Simulation summary

ordered Na0.5Li0.5AuBr2 (space group P2/m, monoclinic) by HSE06 -> theoretical electronic band gap 3.92 eV
potassium aluminum oxide (K3AlO3) (space group C2/m, monoclinic), Cd substituting for Al, site fraction 1/4 by HSE06 -> substitution energy 7.37 eV
Sc2TiZn3 intermetallic (space group P4/mmm, tetragonal), (101) surface, film thickness 12.3 Å by LDA -> work function 3.85 eV
ordered Zr0.5Ti0.5VN2 (space group R3m, rhombohedral) by r2SCAN (remark: doubtful: the cells may be in different spin or electronic states, so their differences needn't come from the stated change) -> electronic DOS in a window of about ±0.4 eV centered on the Fermi energy 0.578 states/eV per atom